DFT results

MnP-type PtGe (Pnma), (011) surface by PBEsol → WF 4.8 eV
Co₂Sn₂Ge (No. 116) by r2SCAN → maximum local magnetic moment 1.13 Bohr magnetons, saturation magnetisation μ_0M_s 0.27 T, absolute DOS spin polarization at EF 23 %, energy advantage of parallel spin alignment over the best alternative arrangement 52 meV per magnetic atom
Al₂ZrS₅ (No. 164) by r2SCAN+rVV10 → magnetic moment 0.0 μB per atom
AuAs3 (I-42d) by r2SCAN+rVV10 → V/N 24 Å^3/atom
Nb₃V₂Ge (No. 15) by r2SCAN → volumetric mass density 7.90 g/cc, E_compound − E_competing phases 36 meV per atom, cohesive energy 5.67 eV atom⁻¹, total DOS at the Fermi energy 0.90 per eV per atom
FePt6Cu (Fm-3m), (211) surface by r2SCAN → surface energy 2.1 J/m^2
HfFe₄Si₂ (No. 136), no spin by r2SCAN → ΔHf -0.2 eV atom⁻¹
Cr5Co3P4 (Pm) by r2SCAN → volumetric mass density 6.60 g/cc, E_compound − E_competing phases -14 meV per atom, cohesive energy 4.29 eV atom⁻¹, total DOS at the Fermi energy 0.39 per eV per atom